Computed values

## F-modified m-HfO2(001) with 7.6 nm⁻² bridge-bonded F, after 2:1 F-for-O substitution of 3.8 O nm⁻², reaction O(surface) + 2 HF(g) → 2 F(surface) + H2O(g), 1.05 nm² supercell
HSE06//r2SCAN+rVV10 results
remark: not checked against measurements; the starting surface has a lower form
integral reaction energy at this coverage, averaged from zero coverage: -1.58 eV
average reaction energy from 2.8 per nm² to this coverage: -1.46 eV